DFT results

Q: What does PBEsol give for the (11-20) face of Ge3Si2C (P3m1) (3.7 Å thin film)?
A: The CBM depth below vacuum is 4.39 eV.

Task: estimate the PBE result for the (10-10) face of C14 Mg2Ca (10.8 Å thin film).
Answer: work function Φ 3.06 eV

Q: What does PBE give for the (111) face of face-centered cubic cobalt (8.1 Å thin film)?
A: The magnetization M is 1.67 μ_B/atom.

Q: What does rev-vdW-DF2 give for the (0001) face of ZnIr2Si2 (P-3m1) (5.5 Å thin film)?
A: The calculated VBM–CBM gap is 0.00 eV.

Q: What does HSEsol give for a substitutional chlorine impurity at the sulfur site in Al2SeS (P-6m2) (1 out of 18)?
A: The calculated width of the largest electronic gap close to E_F is 1.428 eV, the calculated E_gap (HOMO-LUMO) is 0.065 eV, the net spin magnetic moment per cell is 1 Bohr magnetons and the maximum local spin moment is 0.006 Bohr magnetons.

Q: What does LDA give for the (11-20) face of sodium ferrite (R-3m) (4.3 Å thin film)?
A: The near-Fermi-level density of states (DOS, window half-width ≈ 0.2 eV) is 0.484 states/eV per atom, the spin polarisation of the electronic states near the Fermi level is -41.20 % and the maximum local spin moment is 2.751 Bohr magnetons.

Q: What does PBE0@PBE give for a neutral fluorine-site vacancy in cesium hexafluorosilicate (Fm-3m) (simulation box of 36 atoms)?
A: The calculated width of the largest electronic gap close to E_F is 5.987 eV, the calculated E_gap (HOMO-LUMO) is 3.357 eV, the net spin magnetic moment per cell is 1 Bohr magnetons and the maximum local spin moment is 0.220 Bohr magnetons.

Task: estimate the LDA result for a substitutional lead impurity at the antimony site in trigonal antimony triiodide (-0.5% biaxial strain in the (0001) plane, 1/8 doping) (remark: doubtful: it includes the strain energy of another functional's geometry).
Answer: substitution energy 0.04 eV

Q: What does PBEsol give for the (001) face of PtTiSi (Pnma) (18.3 Å thin film)?
A: The average nearest-neighbor distance ⟨d_NN⟩ is 2.463 Å, the film thickness (nucleus to nucleus) is 16.84 Å and the shortest interatomic contact is 2.367 Å.

Task: estimate the PBE0 result for AlSc2GaO6 (R3) (remark: doubtful: it includes the strain energy of another functional's geometry).
Answer: E_mix (ref. GaAl3O6 and GaSc3O6, both R3) 18.25 meV per atom

Task: estimate the r²SCAN+rVV10 result for a substitutional tantalum impurity at the tungsten site (site 3 of 4) in W4S3Te5 (Pm) (25% Ta substitution).
Answer: near-Fermi-level density of states (DOS, window half-width ≈ 0.4 eV) 0.316 states/eV per atom

Q: What does PBEsol give for the (100) face of Sn2Pb2Au (Aea2) (6.9 Å thin film)?
A: The near-Fermi-level density of states (DOS, window half-width ≈ 0.2 eV) is 0.503 states/eV per atom.

Task: estimate the PBE result for the (110) face of CsCl-type CoHf (13.4 Å thin film).
Answer: average nearest-neighbor distance ⟨d_NN⟩ 2.650 Å, film thickness (nucleus to nucleus) 11.22 Å and shortest interatomic contact 2.521 Å

Q: What does MACE-MPA-0 (machine-learned potential) give for LuYLa2O6 (P3m1)?
A: The volume per atom is 14.9 A^3/atom.

Task: estimate the optB86b-vdW result for the (100) face of tetragonal cesium superoxide (4.5 Å thin film).
Answer: near-Fermi-level density of states (DOS, window half-width ≈ 0.2 eV) 2.104 states/eV per atom

Q: What does PBEsol give for Si3Ge3N8 (Cc)?
A: The formation energy from the elements is -0.69 eV atom⁻¹.